amorphous SiO2 with 4.1 OH per nm², reaction [C2H3O2]* + Ti(NMe2)4 → NMe2* + [C2H3O2]Ti(NMe2)3 (Ti(NMe2)4 = tetrakis(dimethylamido)titanium) at a full inhibitor layer of acetic acid (bound by AcOH + OH* → C2H3O2* + H2O; 3.4 per nm²), 1.45 nm² cell, gas at 10 Pa by transition-state theory on optB88-vdW//r²SCAN+rVV10 (remark: not checked against measurements; from a constrained structure, not a true saddle; one patch of a glass that a learned potential made; the slab has a lower form; with estimated vibrations) → Arrhenius activation energy Ea with the adsorbed state as initial state, T = 250 °C 0.75 eV, base-10 logarithm of the unimolecular rate constant from the adsorbed state in s⁻¹ at 250 °C 1.1, log10 of the reverse rate constant in s⁻¹ at 250 °C 10.0, log10 of the reaction probability at 250 °C -9.4